First-principles data

alpha-Al2O3, Ga_{Al}–La_{Al} pair, charge -1, spin 1/2, about C1 symmetry, nucleus: O with 3 Al at 1.82 to 1.94 Å, 1 Ga at 2.13 Å and 1 La at 2.80 Å, 2.13 Å from the atom with the most spin
functional: HSE06
remark: this charge is never the stable one
p contribution to the site's PAW-sphere spin magnetisation: 0.080 electrons

HfO2/GaN(0001) interface with a nearby oxygen vacancy, depth 1.5 Å in a-HfO2 from interface 2 with the N face (000-1) of GaN, site with 3 Hf neighbours
functional: HSE06
remark: one site in one model; one charge is only metastable; the glass itself may hold the carrier; the defect moves or rebonds away from this site; this method missed its lab check
energy of the 0/-1 transition level relative to the valence-band edge of GaN: 3.89 eV
EC − Et (0/-1, GaN): -0.68 eV
thermodynamic transition level ε(0/-1) relative to the valence band maximum of amorphous HfO2: 4.65 eV
trap depth below the conduction band of amorphous HfO2, 0/-1 transition: 0.90 eV

hexagonal 4H-SiC(11-20), initially bare, with O adsorbed at 14.9 per nm², reaction 1/2 O2(g) → O(surface), lateral cell area of 1.07 nm²
functional: r2SCAN+rVV10
remark: this method missed its lab check on metals; a lower structure may exist; a rebuilt layer, which a real surface needn't reach
mean energy of reaction for building up this coverage from zero: -3.98 eV
avg. reaction energy, initial coverage 7.5 nm⁻², final coverage as stated: -3.54 eV

silanol-terminated SiO2 (α-cristobalite, (101) face) with 4.9 single ≡Si–OH sites per nm², Sb atom (in C2H6NSb; bonded to N, and to O of the surface) of the adsorbed product of the step O-Sb(NMe2)2* + H → O-Sb(NMe2)* + HNMe2 (earlier: Sb(NMe2)3 binds at O-H and loses NMe2 as HNMe2), surface concentration Γ = 0.61 nm⁻²
functional: HSE06 ΔSCF on r2SCAN+rVV10 geometries
remark: not checked against measurements; the product may have lower forms; less sure, as electrons probably drifted into a level that the hole pulls down; about the mean of a spin-split line
core-level Sb 3d5/2 binding-energy shift (relative to Sb bonded to 3 N in gaseous Sb(NMe2)3): 0.39 eV

single Rh impurity atom in low-density glassy SiO2, charge q = +1, EF − E_VBM = Eg/2, mean of the per-cell minimum-energy sites
functional: r2SCAN
remark: not checked against measurements; the glass is a bond-switching model
incorporation energy with respect to bulk Rh: 3.74 eV
solution energy relative to an isolated Rh atom: -1.67 eV

ligand redistribution Ir(CH2CHCH2)(CO)3(g) + Al(CH3)3(g) → Ir(CH3)(CO)3(g) + Al(CH2CHCH2)(CH3)2(g)
functional: ωB97X-D3(BJ)
entropy of reaction at 298 K and 1 bar: 21.8 J/(mol K)

gaseous AlH(AsH3), name: (arsine)hydridoaluminium
functional: binary-encounter-Bethe (BEB) theory on G0W0 levels//ωB97X-D3(BJ)
remark: not checked against measurements
total cross section for ionization by electron impact at 50 eV: 10.6 Å²
total cross section for ionization by electron impact at 70 eV: 10.2 Å²
total cross section for ionization by electron impact at 100 eV: 9.10 Å²
total cross section for ionization by electron impact at 200 eV: 6.41 Å²
total cross section for ionization by electron impact at 500 eV: 3.44 Å²
total cross section for ionization by electron impact at 1000 eV: 2.01 Å²

InGaZnO4 (P2/m), Ir on Ga's site, Ga and Zn ordered in rows, charge 0, spin 1, about Cs symmetry
functional: DD-PBE0 on HSE06 geometries
combined contribution of all gallium atoms to the net spin magnetisation: 0.02 electrons
combined contribution of all indium atoms to the net spin magnetisation: 0.00 electrons
combined contribution of all iridium atoms to the net spin magnetisation: 1.44 electrons
combined contribution of all oxygen atoms to the net spin magnetisation: 0.49 electrons
combined contribution of all zinc atoms to the net spin magnetisation: 0.04 electrons

wurtzite ZnO (#186), point defect P_{O}, total spin moment of 1 μB in the +2 charge state and 0 μB in the +1 charge state
functional: HSE06
remark: one charge is never the lowest (negative U); such energies were too low in their lab check
vertical luminescence energy for conduction-band electron capture, initial defect charge +2: 0.53 eV
vertical electron photoionization energy of the defect in charge state +1: 2.27 eV
Eem for hole capture at q = +1 (vertical, if radiative): 0.27 eV
E_abs for hole photoemission to the valence band from q = +2 (vertical): 2.02 eV

gas-phase reaction Nb(CH3)3Cl2 + N2H4 → Nb(NH2NH)(CH3)2Cl2 + CH4
functional: transition-state theory with Eckart tunneling on r2SCAN-D4//ωB97X-D3(BJ)
remark: the same calculation in ωB97M-V missed its lab check on rates
log₁₀[k∞(100 °C)/(cm³ molec⁻¹ s⁻¹)]: -16.6
log₁₀[k∞(200 °C)/(cm³ molec⁻¹ s⁻¹)]: -16.4
log₁₀[k∞(300 °C)/(cm³ molec⁻¹ s⁻¹)]: -16.2
log₁₀[k∞(400 °C)/(cm³ molec⁻¹ s⁻¹)]: -16.1

reaction Mo(N(CH3)2)4* → Mo(N(CH3)2)3* + N(CH3)2* on Mo(321) precovered with 10.8 H per nm², simulation cell of 1.67 nm² in the surface plane
functional: rev-vdW-DF2
remark: this method missed its lab check on clean surfaces' barriers
activation barrier relative to the adsorbed reactant: 0.19 eV
transition-state energy referenced to the vapour-phase reactant: -2.73 eV

gas-phase protolysis Ir(EtCp)(CO)2 + HCOOH → Ir(HCOO)(CO)2 + EtCpH, EtCpH: 1-ethylcyclopentadiene
functional: ωB97X-D3(BJ)
entropy of reaction at 298 K and 1 bar: 2.4 J/(mol K)
reaction zero-point energy change ΔE_ZPE: -1.1 kJ mol⁻¹